Simulation summary

InGaZnO₄ quenched into the amorphous state at 3 K ps⁻¹, In atom (bonded to 5 O; to 6 O without the defect; 2.52 Å from the defect) at an O vacancy (charge +2; the missing O was bonded to 2 In and 2 Ga; nearest metals Ga at 2.0 Å, Ga at 2.3 Å, In at 2.5 Å, In at 2.5 Å and Ga at 3.0 Å) | LAK on r2SCAN geometries (remark: such values missed their lab check, which had only other elements; a learned potential made the glass) | ¹¹⁵In nuclear quadrupole coupling constant (C_Q): 90 MHz